Simulation summary

## adsorbate-free Al(111), surface Al atom (bonded to 8 Al, and to C of the adsorbate; 0.1 Å above the adsorbate-free surface's top heavy atom; one of 2 alike) beside reacted W(CO)6 (split into C6O5W (on Al) and O (on Al)), adsorbate coverage of 0.91 per nm²
r2SCAN+rVV10 results
remark: other products may be lower
d_min(Al–Al): 2.75 Å
maximum bond distance r_max(Al–Al): 2.95 Å
distance from surface Al to the bonded C atom of the adsorbate: 1.93 Å

## the third transition state in the aqueous cleavage of the Si-H bond of SiH2(NH2)-H (a cluster model of hydrogen-rich nitride or polysilazane) by HF, 3 further explicit waters, etchant at 1 mol/L, associative path; at this point: Si-H breaks and 3 H transfers
B3LYP-D4/C-PCM results
r(Si–H_leaving): 1.652 Å
imag. freq. (abs. value): 320 cm^-1

## bare α-quartz SiO2(0001) with a siloxane-bridged termination, one impact of a neutral 25 eV Ar atom, incident at 90° to the surface plane, undeflected path 1.66 and 1.59 Å from O atoms at the top and 0.2 Å below it, respectively, target temperature 0 K, depth increasing inward from the highest host atom
r2SCAN molecular dynamics results
remark: one trajectory, not a mean
distance between the projectile and the closest atom at time 1.2 fs: 3.32 Å
distance between the projectile and the closest atom at time 7.1 fs: 2.78 Å
distance between the projectile and the closest atom at time 13.1 fs: 2.30 Å
distance between the projectile and the closest atom at time 19.4 fs: 1.99 Å
distance between the projectile and the closest atom at time 22.2 fs: 1.93 Å
distance between the projectile and the closest atom at time 26.8 fs: 1.92 Å

## clean wurtzite ZnO(10-10) slab, ordered monolayer of the carboxylic acid C13H23F3O2 (R-COOH → RCOO* + H*, R = 12,12,12-trifluorododecyl, H* on a surface anion), 3.98 molecules/nm², 2 per cell
r2SCAN+rVV10 on rev-vdW-DF2 geometries results
remark: not checked against measurements
energy of reaction per attached molecule starting from the unfunctionalised substrate and the gas (negative if downhill): -3.24 eV

## rearranged form of amorphous Si3N4 with F and NH, one impact of a neutral 5 eV O atom, incident along the normal, aimed at a point 0.1 Å from the highest Si atom, on a line that passes 0.69 Å from F 0.6 Å above the top and 0.10 Å from Si 0.8 Å below the top, slab at 0 K, depths below the host's highest atom, negative above it
r2SCAN molecular dynamics results
remark: one trajectory, not a mean; a learned potential made the glass
depth of the incident particle at 1.2 fs: -3.41 Å
depth of the incident particle at 9.3 fs: -2.78 Å
depth of the incident particle at 17.4 fs: -2.17 Å
depth of the incident particle at 29.9 fs: -1.53 Å
depth of the incident particle at 44.9 fs: -1.03 Å
depth of the incident particle at 56.9 fs: -0.58 Å

## bare Ag(111) substrate, ordered monolayer of the carboxylic acid C12H22O2 (R-COOH → RCOO* + ½ H2, R = undec-10-enyl), 5.56 molecules/nm², 2 per cell
BEEF-vdW on rev-vdW-DF2 geometries results
remark: not checked against measurements
energy of reaction per attached molecule starting from the unfunctionalised substrate and the gas (negative if downhill): -0.49 eV
WF of the uncoated surface: 4.65 eV

## β-SiC, Ti incorporated on the C sublattice, charge state +1, 1 unpaired electron, off-center Ti, resembling a vacancy-interstitial pair, phonon-carrier scattering neglected, defect concentration 1×10²⁰ cm⁻³
HSE06 (partly with r2SCAN force constants) + T-matrix and Boltzmann transport results
remark: the same calculation in r2SCAN missed its lab check on dopants that give free carriers; the defect's scattering is probably a little low; leaves out scattering by the defect's spin or reorientation; from a small supercell, whose images affect the defect strongly
mean defect-induced phonon scattering rate at 2 THz: 0.59 ns⁻¹
mean defect-induced phonon scattering rate at 3 THz: 4.2 ns⁻¹
mean defect-induced phonon scattering rate at 4 THz: 30 ns⁻¹
mean defect-induced phonon scattering rate at 6 THz: 250 ns⁻¹
mean defect-induced phonon scattering rate at 8 THz: 250 ns⁻¹
mean defect-induced phonon scattering rate at 12 THz: 190 ns⁻¹

## Tl substituting for Au at the Σ7 (321)[-111] symmetric tilt grain boundary in fcc Au, one Tl atom per 0.32 nm² of boundary, pulled along its normal at 0 K with the lateral lattice held, 44-site bicrystal 5.1 Å across at its narrowest with boundaries 12 Å apart, strain counted from the clean bicrystal's length, tension positive
r2SCAN results
remark: a rearranged structure's, as it has already given way in part
normal component of stress at 18% extension: 5.4 GPa

## non-crystalline Ga-Zn oxide of metal composition Ga:Zn = 2:1, Zn atom (bonded to 4 O at 1.89 to 2.05 Å), quenched structure 5, no defects
HSE06 on r2SCAN geometries results
remark: such values missed their lab check; a learned potential made the glass
⁶⁷Zn NQCC (C_Q): 23.2 MHz

## aqueous SiH2(OH)-H + H2O reaction (Si-H cleavage), model with 3 extra explicit waters, reacting associatively in pure water
DLPNO-CCSD(T)/CBS//B3LYP-D4 plus ωB97M-V/SMD solvation results
remark: this method missed its lab check; the change with temperature is unreliable
log10 of the pseudo-first-order Eyring rate constant per bond in s⁻¹ at 80 °C in pure water: -5.7
log10 of the pseudo-first-order Eyring rate constant per bond in s⁻¹ at 160 °C in pure water: -3.8

## activated complex of the gas-phase reaction in which SiH2Cl2 silylates SiH2I2 to yield SiH2ISiHCl2 and HI, singlet PES
ωB97X-D3(BJ) results
H-I distance (forming bond): 2.09 Å
Mayer bond order between the bond-forming H and I atoms: 0.28

## unpassivated (110) face of rutile-structured TiO2, ordered monolayer of the thiol C12H10S (R-SH → RS* + H*, R = biphenyl-4-yl, H* on a surface anion), 2.61 molecules/nm², 1 per cell
BEEF-vdW on rev-vdW-DF2 geometries results
remark: this kind of calculation missed its lab check; sensitive to the slab's thickness; such changes were mostly too negative
vacuum level shift ΔE_vac on coating, excluding band bending: -0.50 eV

## Si-N bond breaking by H2O (NH3-assisted, aqueous, Si3N4 cluster model Si(NH2)(OH)2-NHSiH3), 1 M etchant, 3 more waters treated explicitly, associative channel
ωB97M-V/SMD//B3LYP-D4 results
remark: this method missed its lab check
ΔG(separated reactants → reactant complex) at 25 °C: 27.5 kJ mol⁻¹
ΔG_TS1 referenced to the separate reactants (Si–O bond making and H transfer, T = 25 °C): 49.5 kJ mol⁻¹
ΔG(INT1, adduct) at 25 °C relative to separated reactants: 26.2 kJ mol⁻¹
ΔG(IM2) relative to isolated reactants (adduct, T = 25 °C): -1.3 kJ mol⁻¹
free energy of the third activated complex (H transfer) relative to the sum of the individual reactant free energies at 25 °C: 42.5 kJ mol⁻¹
G(INT3, adduct) − G(separated reactants) at 25 °C: 34.8 kJ mol⁻¹

## a rearranged form of amorphous Ta2O5 with OH, after adsorbing 6.3 HCl per nm², 1.27 nm² cell
r2SCAN+rVV10 results
remark: a rebuilt layer, which a real surface needn't reach; from a provisional projection; one patch of a glass that a learned potential made; the starting surface has a lower form
mean Cl-Ta ICOHP for added chlorine bonded to 1 Ta: -4.32 eV
mean Cl-Ta bond order (ICOBI) for added Cl bonded to 1 Ta: 0.69

## single V atom on free-standing monolayer 1H-MoSe2 with one Se of the top layer substituted by O
r2SCAN+rVV10 results
remark: this method missed its lab check; a lower state that displaces an atom of the sheet isn't counted
−ΔE_ads at the most stable site, relative to the free atom: 2.62 eV
most favourable site energy per V atom relative to bulk V: 2.29 eV
ΔE at the most stable site, relative to an adatom on the defect-free sheet: -0.64 eV

## (Be, Sn) co-doped layered hexagonal GaN with 8.33% Be and 8.33% Sn on the cation sites, layers held flat, unstressed, disorder represented by a single Ga40Be4Sn4N48 quasirandom cell
PBEsol results
remark: not checked against measurements
energy relative to the wurtzite-type (B4) structure: 409.6 meV per formula unit

## N_O point defect close to the interface of amorphous HfO2 on amorphous InGa3Zn2O8, 1.9 Å from interface 1 in a-HfO2, coordinated by 3 Hf and 1 Zn
HISS results
remark: one site in one model; shallow levels aren't counted; includes a wider rearrangement of the stack; a more oxidized form may be more stable
thermodynamically stable charge state with EF at the valence band maximum of amorphous InGa3Zn2O8: 5 e
stable charge state at the CBM of amorphous InGa3Zn2O8: -1 e

## amorphous In-Ga-Zn-O (In:Ga:Zn = 3:2:1), O atom (bonded to 2 In and 2 Ga; 3.11 Å from the defect) at an O vacancy (charge +2; the missing O was bonded to 1 In, 2 Ga and 1 Zn; nearest metals Zn at 2.4 Å, Ga at 2.5 Å, In at 2.8 Å, Ga at 2.9 Å and Ga at 3.5 Å)
r2SCAN results
remark: not checked against measurements; a learned potential made the glass; without the cell's charged background, about 0.2 eV higher per unit of positive charge; with the core hole its sign may differ
O 1s binding energy shift without final-state effects, relative to the O average in the defect-free film: 0.78 eV
O 1s binding energy shift in the initial-state approximation, relative to the same atom without the defect: 0.24 eV

## W substituting for Mo at the (211) twin boundary in C11b MoSi2, 1 solute atom per 0.85 nm²
r2SCAN results
remark: not checked against measurements
Rice-Wang embrittlement energy per solute atom, signed negative for embrittlers and positive for cohesion enhancers, solute at its lowest-energy site on either fracture surface: 0.01 eV
W_sep(segregated) − W_sep(clean), solute at the lowest-energy site on either fracture surface: 0.00 J m-2
surface segregation energy from a substitutional site in bulk MoSi2, solute at its most stable site on either fracture surface (negative if bound): 0.01 eV

## θ-Al2O3, Si incorporated on the Al sublattice paired with a missing O atom, charge 0, spin 1/2, on the Al site with 4 O at a mean 1.77 Å and the O site with 3 Al at a mean 1.79 Å, about C1 symmetry, nucleus: Si with 3 O at 1.70 to 1.75 Å and 1 Al at 2.45 Å, part of the defect, 3.27 Å from the atom with the most spin
HSE06 results
site spin magnetisation (Voronoi-cell integration): 0.154 electrons
net s-electron spin within the atom's projector augmented-wave sphere: 0.041 electrons
p-projected spin magnetization within the atom's PAW sphere: 0.035 electrons
d contribution to the site's PAW-sphere spin magnetisation: 0.012 electrons

## TiN(111)/o-Hf0.5Zr0.5O2/TiN(111) capacitor with 5.6 excess O atoms/nm², Ti atom (bonded to 2 N at 2.11 Å, 3 O at 2.15 to 2.25 Å and 1 Ti at 2.89 Å; 2.0 Å from the defect's centre; in the electrode's outer plane that the polarization points towards) at an N vacancy (1.1 Å into the electrode from the electrode's outer plane that the polarization points towards) in a stack
PBEsol ΔSCF on r2SCAN geometries results
remark: atoms' shifts narrowly missed their lab check; one small model of the interface; the oxide has a head-to-head domain wall
ΔBE (Ti 2p, same atom, with defect minus without): -0.32 eV
Ti 2p core-level shift in the initial-state approximation, with respect to the same atom in the absence of the defect: -0.34 eV
final-state term of ΔEB(Ti 2p) relative to the same atom in the defect-free model: 0.02 eV

## adsorbate-free Cu(111), Cl atom (bonded to 3 Cu of the surface) of the adsorbed product of the step BCl3 → BCl2* + Cl*, adsorbate coverage of 1.14 per nm²
RPBE ΔSCF on r2SCAN+rVV10 geometries results
remark: not checked against measurements; the product may have lower forms
ΔBE(Cl 2p3/2) vs. Cl bonded to B in BCl3(g) (adsorbate-free surface work function Φ added): -3.75 eV

## CH3CH* dissociation into CH3* and CH* on the Hf/N-terminated HfN(100) surface
r2SCAN+rVV10//rev-vdW-DF2 results
remark: the same calculation in rev-vdW-DF2 missed its lab check
energy barrier for the surface reaction from the adsorbed initial state: 1.95 eV

## SnF4(001), ligand transfer F* + TiCl4 → Cl* + TiFCl3, which hands Cl to a top Sn atom (originally bonded to 6 F; already with 1 Cl in place of as many F), 1.65 nm² cell
RPBE//r2SCAN+rVV10 results
remark: r2SCAN+rVV10 missed its lab check on barriers; a lower path may exist; the saddle may be that of another motion
activation barrier relative to the adsorbed state: 0.38 eV
transition-state energy relative to the separated reactants: 0.96 eV
Ea,rev (from the adsorbed products): 0.19 eV